Computed values

formula	symmetry	functional	remark	result
MgZn2-type TiZn2	-	r2SCAN meta-GGA	metallic, and in good metals electrons carry most of the heat	κ_e at 300 K (Wiedemann–Franz, PBEsol) 16 W m-1 K-1; K/G 1.51; longitudinal sound velocity 5.76 km s⁻¹; transverse acoustic velocity 3.42 km s⁻¹; mean acoustic wave velocity 3.78 km s⁻¹; Θ_D 459 K; minimal lattice thermal conductivity (k_min) 1.2 W m-1 K-1
tetragonal iron nickel zinc nitride FeNi2ZnN	P4/mmm	r2SCAN meta-GGA	-	elastic stiffness C11 350 GPa; elastic stiffness C12 127 GPa; elastic stiffness C13 108 GPa; elastic stiffness C33 372 GPa; elastic stiffness C44 64.2 GPa; elastic stiffness C66 57.7 GPa